DFT (PBEsol) run on Zr3Nb4N7 (Cm), neutral Zr vacancy (site 3 of 3), 42-atom cell finished: density of states within about 0.4 eV of the Fermi energy = 0.308 states/eV per atom
hybrid DFT (HSE06) run on SrZnGa₂Sn (Imm2) finished: density of states within about 0.4 eV of the Fermi energy = 0.188 states/eV per atom
DFT (PBEsol) run on La2BiTe (R-3m), Se substituting for Te, 1 in 7 finished: density of states within about 0.4 eV of the Fermi energy = 0.484 states/eV per atom
r2SCAN+SOC run on ScHfZr₂N₄ (P2/m), neutral Hf-on-Sc antisite, simulation box of 32 atoms finished: density of states within about 0.4 eV of the Fermi energy = 0.279 states/eV per atom
DFT (r2SCAN) run on ScZrPSe (R3m), neutral P-on-Se antisite, simulation box of 52 atoms finished: density of states within about 0.4 eV of the Fermi energy = 0.324 states/eV per atom
DFT (PBEsol) run on Hf₄Ti₂Al₃C₃ (C2/c), N-for-C substitution (site 2 of 2), 1-in-6 replacement finished: density of states within about 0.4 eV of the Fermi energy = 0.357 states/eV per atom
DFT (PBEsol) run on Au4CuGa2 (Pbam) finished: density of states within about 0.4 eV of the Fermi energy = 0.308 states/eV per atom
DFT (r2SCAN) run on MnFe₁₄Ge (Cmmm), neutral Ge-on-Fe antisite (site 4 of 6), simulation box of 32 atoms finished: density of states within about 0.4 eV of the Fermi energy = 0.632 states/eV per atom, DOS spin polarization near E_F = -36.60 %, net magnetic moment of the simulation cell (spin only) = 75.34 μB, highest spin magnetic moment among all atomic sites = 3.079 μB
r2SCAN+SOC run on Ni2Au3CuSn6 (P-31m), Ag substituting for Au (next to 2 Ni and 6 Sn), 1 in 9 finished: density of states within about 0.4 eV of the Fermi energy = 0.386 states/eV per atom
BEEF-vdW run on Ti₄TaRu₃Al₂ (P4mm) finished: density of states within about 0.4 eV of the Fermi energy = 0.928 states/eV per atom
optB88-vdW run on La₃Rh₉P₂ (P-3m1) finished: density of states within about 0.4 eV of the Fermi energy = 0.628 states/eV per atom
DFT (PBEsol) run on Hf₄RhPd₃ (Pm), Au-for-Pd substitution (site 2 of 3), 1-in-12 replacement finished: density of states within about 0.4 eV of the Fermi energy = 0.766 states/eV per atom
HSE06+D3(BJ) run on Nb₂MoVS₈ (Pmm2) finished: density of states within about 0.4 eV of the Fermi energy = 0.150 states/eV per atom, DOS spin polarization near E_F = -8.16 %, highest spin magnetic moment among all atomic sites = 1.417 μB
DFT (r2SCAN) run on Fe₄Co₅Ni₇ (P2/m) finished: density of states within about 0.4 eV of the Fermi energy = 0.644 states/eV per atom, DOS spin polarization near E_F = -58.49 %, highest spin magnetic moment among all atomic sites = 3.077 μB
r2SCAN+SOC run on Ti₃AuC (Pm-3m) finished: density of states within about 0.4 eV of the Fermi energy = 0.592 states/eV per atom
rev-vdW-DF2 run on NbMoS3Se (P1), Sb substituting for Se, 1 in 6 finished: density of states within about 0.4 eV of the Fermi energy = 0.444 states/eV per atom